Simulation summary

Within r²SCAN, the (11$\bar{2}$2) facet of trigonal Ti$_{2}$Cu$_{2}$O (titanium copper oxide) [No. 164] is found to have a WF of 3.32 eV.